DFT results

crystal	symmetry	system	functional	average volume per atom [Å³/atom]
Nb5Mo3	#123	-1% (100) biaxial strain	HISS	16.6
Ti2MoSn	#123	-	PBEsol	16.8
Nb2TaMo	Pmmm	-	LDA	16.5
InAl3P3Sb	P3m1	-	PBEsol	23.7
Ge2Sn	#119	-	HSE12s	26.7
Sn2HfSiO8	#35	-	r2SCAN	11.0
KNa2Cu3P2	R-3m	-	PBEsol	19.1
InGa5AlSb7	#160	-	HSE06	29.8